We ran r2SCAN meta-GGA on hcp Ru (10-12)[1-210] symmetric tilt grain boundary containing Mn (substituting for Ru 1.9 Å from the boundary plane, one solute atom per 0.69 nm²) (remark: this method missed its lab check) and found that its segregation energy from a substitutional site in bulk Ru (negative if bound) is -0.15 eV.